formula & space group & system & functional & remark & surface energy [J/m²] \\
\hline
VCo3 & Pm-3m & (311) surface, 4.2 Å film & MACE-MPA-0 (machine-learned potential) & - & 2.80 \\
AuMoV$_{2}$(110) slab & P4/mmm & 6.6 Å film & PET-OMat-S (machine-learned potential) & - & 2.04 \\
LaSc2Al3 & P4/mmm & (110) surface, 4.9 Å film & HSE12s+SOC & doubtful: it includes the strain energy of another functional's geometry & 1.09 \\
Pd4Ag3 & I4/mmm & (101) surface, 8.3 Å film & PET-OMat-S (machine-learned potential) & - & 1.27 \\
AlCuNi(010) slab & Cmcm & 17.6 Å film & r²SCAN & - & 2.11 \\
Co$_{6}$ZrSi$_{6}$(10$\bar{1}$1) slab & P6/mmm & 11.0 Å film & GGA-PBEsol & - & 2.32 \\
Al$_{3}$IrTa$_{2}$(10$\bar{1}$0) slab & P6$_{3}$/mmc & 4.4 Å film & r²SCAN & - & 2.22 \\
Fe$_{4}$ScP$_{2}$(001) slab & P4$_{2}$/mnm & 5.3 Å film & MACE-MPA-0 (machine-learned potential) & - & 2.12 \\
strontium zinc oxide(100) slab & Pnma & 8.7 Å film & PET-MAD-S 1.6 (machine-learned potential) & doubtful: the cells may differ in a second way, such as a distortion that only some of them made, so their differences needn't come from the stated change & 1.24 \\
cesium nickel bromide(11$\bar{2}$0) slab & P6$_{3}$/mmc & 14.8 Å film & optPBE-vdW & doubtful: it includes the strain energy of another functional's geometry & 0.28 \\
Sn$_{2}$HfGeO$_{8}$(100) slab & Cmmm & 9.9 Å film & GGA-PBEsol & - & 1.12 \\
Al$_{2}$NP(110) slab & Pmc2$_{1}$ & 12.0 Å film & HISS & doubtful: it includes the strain energy of another functional's geometry & 0.94 \\
AlYC(110) slab & Cmcm & 16.2 Å film & GGA-PBEsol & - & 2.23 \\
Ga$_{2}$InP$_{2}$Sb(010) slab & Cm & 4.1 Å film & vdW-DF & doubtful: it includes the strain energy of another functional's geometry & 0.46 \\
ordered Mg$_{0.5}$Zn$_{0.5}$O(100) slab & Pmma & 14.8 Å film & r2SCAN+D4 & - & 1.12 \\
RuCu5 & C2/m & (100) surface, 11.5 Å film & optB88-vdW & doubtful: it includes the strain energy of another functional's geometry & 1.66 \\
AlCoNb(010) slab & Pnma & 7.7 Å film & GGA-PBEsol & - & 2.33 \\
Cu$_{2}$MoTi$_{5}$(100) slab & I4/mmm & 4.4 Å film & HSE & doubtful: it includes the strain energy of another functional's geometry & 2.00 \\
BiSnCuAu(11$\bar{2}$0) slab & P3m1 & 8.7 Å film & DFT-LDA & doubtful: it includes the strain energy of another functional's geometry & 0.81 \\
Sn$_{2}$Cu$_{2}$La$_{3}$(100) slab & Immm & 8.8 Å film & DFT-LDA & doubtful: it includes the strain energy of another functional's geometry & 1.13 \\
TaIr4Al5 & P4/mmm & (110) surface, 8.3 Å film & r2SCAN+SOC & doubtful: it includes the strain energy of another functional's geometry & 2.18 \\
HfPo & P63/mmc & (11-20) surface, 9.3 Å film & WC & - & 0.87 \\
Cu$_{2}$MgGeSe$_{4}$(100) slab & I$\bar{4}$2m & 11.4 Å film & GGA-PBEsol & - & 0.74 \\
GaPd$_{7}$As$_{2}$(100) slab & I4/mmm & 5.9 Å film & MACE-MPA-0 (machine-learned potential) & - & 1.05 \\